First-principles data

Within PBEsol, HfTaW2Si4C8 (Cm) is found to have a density of states within about 0.4 eV of the Fermi level of 0.328 states/eV per atom. Within vdW-DF-C09, YZrTiNi9 (R3m) (+2% biaxial strain in the (0001) plane) is found to have a density of states within about 0.4 eV of the Fermi level of 1.118 states/eV per atom.